First-principles data

Calculations on Cd1 O8 Sn3 Zn1 in Cm, No. 8 with r2SCAN+D3(BJ) (remark: doubtful: the cell and its end members may not have kept one structure) yield an E_mix (ref. Cd2Sn3O8 and Zn2Sn3O8, both C2/m) of 9.873 meV per atom.